Task: estimate the LDA against the same mixture relaxed again result for orthorhombic Li₂Sr₃B₂₆ in Cmmm, No. 65 (compare: mixture).
Answer: energy in LDA above the mixture of its competing phases 42 meV per atom

Task: estimate the r2SCAN+rVV10 result for the (110) surface of tetragonal Ca₂ZnSb₂ in I-42d, No. 122.
Answer: surface energy 0.77 J/m2

Task: estimate the r²SCAN result for triclinic Co₃NiAlSi₃ in P1, No. 1.
Answer: bulk modulus 223 GPa

Task: estimate the r²SCAN result for the (110) surface of cubic CaSc₃Rh₈Ga₄ in Pm-3m, No. 221.
Answer: surface energy 1.63 J/m2

Q: What does r²SCAN give for GdAl23Si6O48 in Pm (remark: the magnetic order is undecided)?
A: The largest atomic moment is 6.79 μB, the magnetisation is 0.11 T and the lead of parallel spins over the best other order is 0.0 meV per magnetic atom.

Task: estimate the r²SCAN result for monoclinic CsTi₃O₆ in C2/m, No. 12.
Answer: energy above competing phases -15 meV/atom and states at Fermi level 0.36 per eV per atom

Task: estimate the r²SCAN result for triclinic Li₃Zn₂Be₂Al₃S₁₀ in P1, No. 1.
Answer: formation energy -1.31 eV/atom

Q: What does r²SCAN give for Ir8Ge7B in Pm?
A: The formation energy is -0.23 eV/atom.